First-principles data

formula; system; method; remark; isotropic ¹¹⁵In hyperfine coupling a [MHz]; axial ¹¹⁵In hyperfine coupling b (A∥ = a + 2b) [MHz]
bixbyite diindium trioxide; Mg substitutional on In next to a N substitutional on O, charge +2, spin 1, on the In site with 6 O at a mean 2.19 Å, about C1 symmetry, nucleus: In with 5 O at 2.10 to 2.17 Å, 3.47 Å from the atom with the most spin; HSE06 hybrid DFT; the isotropic part lacks core polarization; 3.95; 1.95